Calculated properties

## Ca$_{2}$Pt$_{3}$O$_{8}$ (R-3m, rhombohedral)
HSE results
formation energy per atom: -1.41 eV per atom

## Zr$_{2}$TaC$_{2}$ (P3m1, trigonal)
r²SCAN results
formation energy per atom: -0.75 eV per atom

## KInO$_{2}$ (R-3m, rhombohedral)
r²SCAN results
formation energy per atom: -1.82 eV per atom

## In$_{2}$AlN$_{3}$ (Cmc2$_{1}$, orthorhombic)
r²SCAN results
formation energy per atom: -0.57 eV per atom

## Bi$_{24}$RhSb$_{7}$Se$_{48}$ (Cm, monoclinic)
r2SCAN+rVV10 results
formation energy per atom: -0.36 eV per atom

## In$_{3}$AsO$_{7}$ (C222$_{1}$, orthorhombic)
r²SCAN results
formation energy per atom: -1.69 eV per atom

## MgSnSb2 (I-42d)
r²SCAN results
formation energy per atom: -0.22 eV per atom

## ordered Hg$_{0.5}$Cd$_{0.5}$O (C2/m, monoclinic)
r2SCAN+rVV10 results
formation energy per atom: -0.89 eV per atom

## Ca$_{3}$Fe$_{3}$N$_{5}$ (P1, triclinic)
r²SCAN results
formation energy per atom: -0.66 eV per atom

## TlLaHfO4 (P4/nmm)
r2SCAN+rVV10 results
formation energy per atom: -3.13 eV per atom

## Pb$_{4}$Zr$_{3}$TeO$_{13}$ (R3m, rhombohedral)
r2SCAN+rVV10 results
formation energy per atom: -2.38 eV per atom

## scandium oxide bromide (Pmmn, orthorhombic)
r2SCAN+rVV10 results
formation energy per atom: -3.08 eV per atom

## ErNiSi$_{3}$ (Cmmm, orthorhombic)
r²SCAN results
formation energy per atom: -0.71 eV per atom

## PdNb$_{31}$N$_{32}$ (Pm-3m, cubic)
r²SCAN results
formation energy per atom: -1.05 eV per atom

## orthorhombic yttrium monoaluminate
GGA-PBEsol results
formation energy per atom: -3.43 eV per atom
observed: formation enthalpy = -1813.4 kJ/mol, or -3.7589 eV/atom (perovskite, 298 K)

## ZnBe$_{2}$Te$_{3}$ (Imm2, orthorhombic)
r²SCAN results
formation energy per atom: -0.49 eV per atom